Simulation summary

Formula & Symmetry & Case & Functional & Result \\
\hline
Pb₃Te₄ (lead telluride) & R3̄m, #166 & (0001) surface & r2SCAN & surface formation energy 0.1 J/m² \\
La₂NiAl intermetallic & Pm3̄m, #221 & - & r2SCAN & net spin moment 0.0 μB/atom \\
ScRh₃V₄O₁₆ (scandium rhodium vanadium oxide) & C2/m, #12 & - & LDA & density ρ 4.81 g/cc \\
22 nm of Si with 6×10²⁰ cm⁻³ As on 3×10¹⁸ cm⁻³ B, after 0.04 s at 1250 °C with 0.5 times the interstitials & - & - & PBEsol & extent of dopant drive-in 6.22 nm; resistance per square 252 Ω/sq; dopant profile abruptness at the junction 0.858 nm/decade; active surface doping concentration 20.5 10¹⁹ cm⁻³ \\
Rb₂NaInF₆:Cr³⁺ under a pressure of 2.5 GPa & - & - & embedded-cluster CASCI(3,5) on r²SCAN orbitals & E_abs(⁴T_2) 1.711 eV; energy difference between the ⁴T_2 absorption and emission maxima 0.352 eV; emission energy 1.359 eV \\
ScSbTe & Cmcm, #63 & - & PBE & mean atomic volume 30 Å^3/atom \\
aluminum tetraoxycarbide (Al₄CO₄) & Cmc2₁, #36 & - & r2SCAN & net spin moment 0.0 μB/atom \\
Ba4Pd9Ag4 & R-3m & - & r2SCAN & E_f -0.4 eV per atom \\
Li2BaCaH6 & Cm & - & r2SCAN & mean atomic volume 11 Å^3/atom \\
Cs₅Ca₂Sn₂Cl₁₃ (cesium calcium tin chloride) & I4mm, #107 & - & r²SCAN+rVV10 & density ρ 3.26 g/cc; energy relative to competing phases 18 meV atom⁻¹; cohesive energy E_c 3.67 eV per atom \\
YZrOs₄ intermetallic & P3̄m1, #164 & (0001) surface & PBE & surface formation energy 2.1 J/m² \\
yttrium oxycyanamide (Y₂O₂(CN₂)) & P3̄m1, #164 & - & r2SCAN & calculated electronic band gap 4.4 eV \\
Li₂ThN₂ (lithium thorium nitride) & P3̄m1, #164 & - & r²SCAN+rVV10 & net spin moment 0.0 μB/atom \\
YMgSi₄N₇ & P6₃, #173 & - & PBEsol, at the excited state's structure & energy depth of the 5d state of trivalent cerium below the conduction-band edge 0.96 eV \\
TON-type SiGeO4 with 12 CF2 bridges & - & - & PBE-D4 & volumetric elastic modulus 31.3 GPa; ε_static 4.41; H₂O binding energy (BE) 20.9 kJ/mol \\
Ba₃IrC (barium iridium carbide) & Immm, #71 & - & r²SCAN+rVV10 & mean atomic volume 39 Å^3/atom \\